Calculated properties

O-site As (As_{O}) in monoclinic gallia (3-fold Ga-coordinated O site, mean distance 1.91 Å, total magnetic moment 0 μB for q = +1 and 1 μB for q = 0, metastable configuration for q = +1) was studied in DD-r2SCAN (remark: one charge is never the lowest (negative U)), where its E(0/1+) - E_VBM equals 3.46 eV and its E_CBM - E(0/1+) equals 2.08 eV.
Within HISS, Os on Si's site in β-Si3N4 (P63/m) (net spin 1 μB at charge -5 and 0 μB at charge -6) (remark: an unsure charge correction; this method missed its lab check) is found to have an E(6−/5−) - E_VBM of 6.07 eV and an E_CBM - E(6−/5−) of 0.55 eV.
F_O point defect in suspended monolayer SnO was studied in DFT-HSE06 (remark: such values missed their lab check), where its E(0/1+) - E_VBM equals 2.37 eV, its E_CBM - E(0/1+) equals 1.62 eV, its ε(+1/0) vs. vacuum equals -3.73 eV, its E(1−/0) - E_VBM equals 2.97 eV, its E_CBM - E(1−/0) equals 1.02 eV and its ε(0/-1) vs. vacuum equals -3.13 eV.
Within DD-RSH-CAM, the Cr interstitial (Cr_{i}) in Pb2ZrTiO6 (lead zirconate titanate 50/50) (R3m, no. 160) (remark: a lower state may be missing; less sure for a partly filled d or f shell; this method missed its lab check) is found to have an E(3+/4+) - E_VBM of 0.33 eV, an E_CBM - E(3+/4+) of 4.06 eV, an E(2+/3+) - E_VBM of 2.25 eV and an E_CBM - E(2+/3+) of 2.14 eV.
N on O's site next to a vacancy of Y in cubic Y2O3 (Ia-3) (in its lowest form at each charge) was studied in DD-r2SCAN (remark: its two charges lie on unlike sites or axes; not checked against measurements), where its E(0/1+) - E_VBM equals 2.99 eV, its pressure coefficient of the (+1/0) charge transition level with respect to the valence band edge equals 28 meV/GPa and its shift per unit pressure of the (+1/0) trap depth measured from the conduction band edge, EC − ET equals 1 meV/GPa.
The Si interstitial (Si_{i}) in InAl7N8 (Cm, no. 8) (alloy with an ordered atomic arrangement) was studied in DD-RSH-CAM (remark: a lower state may be missing; not converged with the cell's size; this method missed its lab check), where its E(0/2+) - E_VBM equals 3.88 eV, its E_CBM - E(0/2+) equals 1.35 eV, its E(1−/0) - E_VBM equals 4.00 eV, its E_CBM - E(1−/0) equals 1.23 eV, its E(2−/1−) - E_VBM equals 4.74 eV and its E_CBM - E(2−/1−) equals 0.48 eV.
Within DFT-HSE06, Hf on S's site in free-standing monolayer 1T-HfS2 (remark: such values missed their lab check) is found to have an E(1+/2+) - E_VBM of 1.24 eV, an E_CBM - E(1+/2+) of 0.94 eV, an ε(+2/+1) vs. vacuum of -5.81 eV, an E(0/1+) - E_VBM of 1.65 eV, an E_CBM - E(0/1+) of 0.53 eV and an ε(+1/0) vs. vacuum of -5.40 eV.
C-site Sr (Sr_{C}) in 4H-carborundum (P63mc, no. 186) (Wyckoff 2a site, 4-fold coordinated by Si, mean neighbour distance 1.89 Å) was studied in DFT-HSE06 (remark: a lower state may be missing; the host's gap may be too narrow), where its E(2+/3+) - E_VBM equals 1.54 eV, its E_CBM - E(2+/3+) equals 1.60 eV, its E(1+/2+) - E_VBM equals 1.96 eV, its E_CBM - E(1+/2+) equals 1.18 eV, its E(1−/1+) - E_VBM equals 2.67 eV and its E_CBM - E(1−/1+) equals 0.47 eV.
Within HSEsol, a vacancy of Al next to a vacancy of O in alpha-Al2O3 (R-3c) (in its lowest form at each charge) (remark: not checked against measurements) is found to have an E(1−/0) - E_VBM of 1.61 eV, a pressure coefficient of the (0/-1) charge transition level with respect to the valence band edge of 2 meV/GPa and a shift per unit pressure of the (0/-1) trap depth measured from the conduction band edge, EC − ET of 47 meV/GPa.
Ga-site Ca (Ca_{Ga}) in wurtzite gallium(III) nitride (P63mc, no. 186) (ground-state configuration in each charge state) was studied in HSEsol (remark: one charge would lose its carrier to a band; not checked against measurements), where its E(0/1+) - E_VBM equals 0.00 eV, its pressure coefficient of the (+1/0) charge transition level with respect to the valence band edge equals -5 meV/GPa and its shift per unit pressure of the (+1/0) trap depth measured from the conduction band edge, EC − ET equals 41 meV/GPa.
As on Cd's site in wurtzite CdS (P63mc) was studied in r2SCAN+rVV10 with HSE06 band edges, where its E(0/1+) - E_VBM equals 1.87 eV and its E_CBM - E(0/1+) equals 0.36 eV.
Within HISS, N-site Si (Si_{N}) in 2H-aluminium nitride (net magnetization 0 μB (q = +5), 1 μB (q = +4), metastable geometry for q = +4) (remark: the same atoms are lower as another defect; it has rearranged away from the named sites; one charge is never the lowest (negative U); an unsure charge correction; this method missed its lab check) is found to have an E(4+/5+) - E_VBM of 2.52 eV and an E_CBM - E(4+/5+) of 4.10 eV.
The As interstitial (As_{i}) in Si2CN4 (silicon carbodiimide nitride) (Aea2, no. 41) was studied in G0W0 from r2SCAN + r2SCAN relaxation energies (remark: a lower state may be missing; the carriers may be the host's own; a charge may not be stable; the host's gap may be too narrow; not converged with the cell's size; not checked against measurements), where its E(2−/1−) - E_VBM equals 5.17 eV.
Within DFT-HSE06, free-standing 1T-SnS2 monolayer with Si at the Sn site (remark: such values missed their lab check) is found to have an E(0/2+) - E_VBM of 0.43 eV, an E_CBM - E(0/2+) of 2.09 eV and an ε(+2/0) vs. vacuum of -7.01 eV.
Within DFT-HSE06, O-site B (B_{O}) in monoclinic hafnium dioxide (4e site, 3 Hf + 1 O neighbors, mean distance 2.19 Å) (remark: the host's gap may be too narrow) is found to have an E(1+/3+) - E_VBM of 3.69 eV, an E_CBM - E(1+/3+) of 2.00 eV, an E(3−/1−) - E_VBM of 4.82 eV and an E_CBM - E(3−/1−) of 0.86 eV.
an adatom of In on free-standing monolayer 2H-MoSe2 was studied in DFT-HSE06 (remark: the defect holds the carrier little better than the perfect sheet does; such values missed their lab check), where its E(1−/0) - E_VBM equals 2.24 eV, its E_CBM - E(1−/0) equals -0.26 eV and its ε(0/-1) vs. vacuum equals -3.49 eV.